First-principles data

Q: What does r2SCAN give for orthorhombic barium zinc fluoride (Pnma)?
A: The quadrupole coupling size (Zn) is 12.2 MHz and the highest NQR line (Zn) is 3.27 MHz.

Q: What does r2SCAN give for trigonal SrMgPt2Zn2 intermetallic (P-3m1)?
A: The mean Bader basin volume (Sr) is 19.6 Å³, the mean Bader basin volume (Mg) is 5.8 Å³, the mean Bader basin volume (Pt) is 30.6 Å³ and the mean Bader basin volume (Zn) is 16.3 Å³.

Task: estimate the r2SCAN+U result for Rb2VO3 (Cmcm).
Answer: mean electron mass 1.90 m_e

Task: estimate the r2SCAN result for rhombohedral yttrium americium oxide YAm6O12 (R-3).
Answer: net moment 1.7 μB/atom

Q: What does r2SCAN+U give for triclinic magnesium vanadium oxide MgV4O10 (P-1)?
A: The mean Bader basin volume (Mg) is 4.9 Å³, the mean Bader basin volume (V) is 7.8 Å³ and the mean Bader basin volume (O) is 16.4 Å³.

Task: estimate the r2SCAN result for hexagonal titanium manganese silicide TiMnSi (P-62m).
Answer: plasma frequency 2.18 eV, rms Fermi velocity 2.42 ×10⁵ m/s, resistivity times mean free path 28.9 ×10⁻¹⁶ Ω m², lowest plasma frequency 1.47 eV, highest plasma frequency 3.15 eV and resistivity times mean free path along best axis 15.1 ×10⁻¹⁶ Ω m²

Task: estimate the r2SCAN result for monoclinic barium ruthenium nitride Ba8Ru3N8 (C2/m).
Answer: largest spin moment within a sphere 0.55 μB

Task: estimate the r2SCAN result for orthorhombic LaGaAl intermetallic (Pnma).
Answer: energy of formation -0.6 eV/atom

Task: estimate the r2SCAN result for cubic YMgRhPd intermetallic (F-43m).
Answer: mean Bader charge (Y) 1.65 e, mean Bader charge (Mg) 1.55 e, mean Bader charge (Rh) -1.73 e and mean Bader charge (Pd) -1.47 e

Q: What does r2SCAN+rVV10 give for monoclinic rubidium scandium plutonium sulfide Rb3ScPu2S6 (C2/m)?
A: The calculated least direct gap is 0.88 eV and the calculated band gap with spin-orbit coupling is 0.72 eV.

Q: What does r2SCAN+rVV10 give for C3H6N4O (P21/c)?
A: The hole mass (at 13° from c) is 22 m_e.

Task: estimate the r2SCAN result for MgHf2Cu2 (P4/mbm).
Answer: colour CIELAB (L*) 79, colour CIELAB (a*) 2, colour CIELAB (b*) 2 and colour CIELAB (C*) 3

Task: estimate the r2SCAN result for orthorhombic Ti6VRh5 intermetallic (Cmmm).
Answer: bulk modulus 198 GPa

Q: What does r2SCAN+rVV10 give for triclinic gold gallium telluride AuGaTe3 (P-1)?
A: The electrons per atom (filled shells, Au 5d) is 9.5, the band centre from the Fermi level (filled shells, Au 5d) is -4.75 eV, the electrons per atom (filled shells, Ga 4s) is 1.2, the band centre from the Fermi level (filled shells, Ga 4s) is -7.14 eV, the electrons per atom (filled shells, Ga 4p) is 1.9 and the electrons per atom (filled shells, Te 5s) is 1.8.

Q: What does r2SCAN+rVV10 give for triclinic C16H13Br4N (P-1)?
A: The mean Bader charge (C) is 0.07 e, the mean Bader charge (H) is 0.03 e, the mean Bader charge (N) is -1.33 e and the mean Bader charge (Br) is -0.07 e.

Task: estimate the r2SCAN result for orthorhombic strontium zirconium fluoride Sr3ZrF10 (Cmcm).
Answer: electrons per atom (filled shells, Zr 4d) 1.5, band centre from the valence band top (filled shells, Zr 4d) -2.90 eV, electrons per atom (filled shells, F 2p) 5.7 and band centre from the valence band top (filled shells, F 2p) -1.43 eV

Task: estimate the r2SCAN result for tetragonal Ca11Si4O18S (I4/mmm).
Answer: electron density of states mass 0.48 m_e, effective density of conduction states at 300 K 8.2e+18 per cm³, distance to the next conduction band 1.08 eV, hole mass 1.5 m_e, hole density of states mass 5.9 m_e and effective density of valence states at 300 K 3.6e+20 per cm³

Q: What does r2SCAN give for orthorhombic HfPt2Al3 intermetallic (Pmc21)?
A: The interband ε2 (0.5 eV) is 68, the interband ε2 (0.75 eV) is 61, the interband ε2 (1 eV) is 49, the interband ε2 (1.25 eV) is 38, the interband ε2 (1.5 eV) is 31 and the interband ε2 (2 eV) is 23.

Q: What does r2SCAN give for cubic nickel vanadium sulfide Ni3VS4 (P-43m)?
A: The states at the Fermi level is 0.30 per eV per atom.

Q: What does r2SCAN give for orthorhombic Mg6Ir5In intermetallic (Cmmm)?
A: The interband ε2 (3 eV) is 8.4 and the interband ε2 (5 eV) is 6.3.

Task: estimate the r2SCAN+rVV10 shifted to the HSE06 gap result for triclinic potassium ruthenium chloride KRuCl4 (P-1).
Answer: refractive index at 589 nm (at 37° from a) 1.95, refractive index at 589 nm (at 48° from c) 2.06 and refractive index at 589 nm (another way at 48° from c) 2.26

Task: estimate the r2SCAN+rVV10 result for rhombohedral AlGeSe (R-3m).
Answer: electron mass (in the ab plane) 0.49 m_e and electron mass (along c) 0.77 m_e

Q: What does r2SCAN give for monoclinic LaMg11Pt intermetallic (C2/m) (remark: metallic, and in good metals electrons carry most of the heat)?
A: The bulk over shear modulus is 1.71, the longitudinal sound speed is 4.98 km/s, the transverse sound speed is 2.85 km/s, the mean sound speed is 3.17 km/s, the Debye temperature is 334 K and the minimum lattice thermal conductivity is 0.75 W/(m K).

Task: estimate the r2SCAN result for tetragonal titanium rhodium gallium boride Ti2Rh5GaB2 (P4/mbm).
Answer: plasma frequency 3.11 eV, rms Fermi velocity 3.15 ×10⁵ m/s, resistivity times mean free path 17.1 ×10⁻¹⁶ Ω m², lowest plasma frequency 1.14 eV, highest plasma frequency 5.14 eV and resistivity times mean free path along best axis 6.58 ×10⁻¹⁶ Ω m²